rVV10 gives Ti2SiAsTe2 (#115) an energy of formation of -0.53 eV per atom.
PBEsol gives the (100) surface of InAl4PSb4 (I-4) (14.4 Å film) an electron affinity of 4.42 eV.